First-principles data

Calculations on orthorhombic K2CuCrSe4 (potassium copper chromium selenide) in Fddd with r²SCAN+rVV10 yield an average Bader volume of K of 21.4 Å³, an average Bader volume of Cu of 14.4 Å³, an average Bader volume of Cr of 11.2 Å³ and an average Bader volume of Se of 35.4 Å³. With r²SCAN+rVV10, we obtain for VRuBi in P4/nmm an average Bader volume of V of 10.8 Å³, an average Bader volume of Ru of 18.2 Å³ and an average Bader volume of Bi of 26.3 Å³. Calculations on monoclinic Ba2MnNbO6 (barium manganese niobium oxide) in C2/c with r²SCAN+U yield an average Bader volume of Ba of 21.0 Å³, an average Bader volume of Mn of 8.0 Å³, an average Bader volume of Nb of 8.9 Å³ and an average Bader volume of O of 12.6 Å³. With r²SCAN+rVV10, we obtain for monoclinic RbSrAsS4 in P21/m an average Bader volume of Rb of 28.2 Å³, an average Bader volume of Sr of 19.0 Å³, an average Bader volume of As of 13.8 Å³ and an average Bader volume of S of 33.3 Å³. Calculations on pinchite (Hg5O4Cl2) with r2SCAN yield an average Bader volume of Hg of 21.3 Å³, an average Bader volume of O of 12.7 Å³ and an average Bader volume of Cl of 27.1 Å³. Calculations on rhombohedral Sr6ScAl(BO3)6 in R-3 with r2SCAN yield an average Bader volume of Sr of 16.1 Å³, an average Bader volume of Sc of 8.4 Å³, an average Bader volume of Al of 3.2 Å³, an average Bader volume of B of 1.5 Å³ and an average Bader volume of O of 14.4 Å³. Calculations on tetragonal YPd5In2 intermetallic in I4/mmm with r2SCAN yield an average Bader volume of Y of 13.7 Å³, an average Bader volume of Pd of 18.8 Å³ and an average Bader volume of In of 15.6 Å³. Calculations on V3Ru3Rh2 in Pmmm with r2SCAN yield an average Bader volume of V of 9.6 Å³, an average Bader volume of Ru of 15.6 Å³ and an average Bader volume of Rh of 16.3 Å³. Calculations on monoclinic PbMgI4 (lead magnesium iodide) in C2/m with r²SCAN+rVV10 yield an average Bader volume of Pb of 26.4 Å³, an average Bader volume of Mg of 6.8 Å³ and an average Bader volume of I of 49.4 Å³. With r2SCAN, we obtain for tetragonal Y2Pt2Au intermetallic in P4/mbm an average Bader volume of Y of 14.3 Å³, an average Bader volume of Pt of 25.4 Å³ and an average Bader volume of Au of 26.6 Å³. Calculations on CaMg11Rh in C2/m with r2SCAN yield an average Bader volume of Ca of 17.0 Å³, an average Bader volume of Mg of 14.7 Å³ and an average Bader volume of Rh of 77.7 Å³. Calculations on Cs2LiEuCl6 in Fm-3m with r²SCAN+rVV10 yield an average Bader volume of Cs of 36.8 Å³, an average Bader volume of Li of 3.7 Å³, an average Bader volume of Eu of 16.5 Å³ and an average Bader volume of Cl of 32.0 Å³.